PBE+D3(BJ) gives hexagonal ordered In$_{0.5}$Ga$_{0.5}$Se (space group P$\bar{6}$m2) a cell volume per atom of 26.8 Å^3/atom.